Calculations on the N-terminated (10-11) surface of epsilon-phase TaN containing one Pd-on-Ta point defect at a depth of 3.3 Å with RPBE on rescaled rev-vdW-DF2 geometries (remark: the same calculation in rev-vdW-DF2 missed its lab check on pure metals) yield a Pd-for-Ta substitution energy vs. solid palladium and tantalum of 3.45 eV.
With HSE06, we obtain for the point defect Cd<sub>In</sub> in ordered In<sub>0.25</sub>Al<sub>0.75</sub>As [P-43m, #215] (ordered phase of the alloy) (remark: may be too deep; not checked against measurements) a (0/-) charge transition level above the VBM of 0.28 eV and a (0/-) charge transition level below the CBM of 1.87 eV.
With r2SCAN+rVV10, we obtain for a parallel bilayer of GaSe-type AlSe sliding from AbbA BccB to AbbA CaaC stacking (sites lettered from the bottom, anions in capitals) (remark: not checked against measurements) a Δ(V<sub>vac</sub>,top − V<sub>vac</sub>,bottom) of -3.9 mV, a switchable 2D polarization (half the absolute change in out-of-plane dipole moment per unit area) of 0.017 pC/m, an E<sub>b</sub> of 14.10 meV Å⁻², a barrier height along the sliding path of 12.20 meV per unit cell, an activation energy per unit area for layer sliding of 1.007 meV Å⁻² and an ideal interlayer shear strength of 237 MPa.
Calculations on a Si dangling bond (backed by two Si and one Ge, a centre of the Pb family) near the interface of SiO<sub>2</sub> on pseudomorphic Si<sub>0.75</sub>Ge<sub>0.25</sub>(001) with the in-plane lattice constant of Si (0.9 Å into the Si0.75Ge0.25 from interface 1, total charge 0, reaction: Si• + H2 → Si-H + H) with HSE06 (remark: one path at one site in one model; this method missed its lab check) yield a reaction energy from isolated reactants to isolated products of 1.09 eV.